1. Ta3Nb4Mo (P4/mmm, No. 123): r2SCAN meta-GGA mean Bader atomic volume of tantalum 18.7 Å³, mean Bader atomic volume of niobium 16.7 Å³, mean Bader atomic volume of molybdenum 18.7 Å³
2. NaPaBrCl4 (C2/m, No. 12): r2SCAN+rVV10 mean Bader atomic volume of sodium 9.9 Å³, mean Bader atomic volume of protactinium 20.4 Å³, mean Bader atomic volume of bromine 38.3 Å³, mean Bader atomic volume of chlorine 36.5 Å³
3. Ta7Nb9 (Pm-3m): r2SCAN meta-GGA mean Bader atomic volume of tantalum 18.9 Å³, mean Bader atomic volume of niobium 17.4 Å³
4. Y12Cu5Al (Immm, No. 71): r2SCAN meta-GGA mean Bader atomic volume of yttrium 22.4 Å³, mean Bader atomic volume of copper 29.6 Å³, mean Bader atomic volume of aluminum 45.5 Å³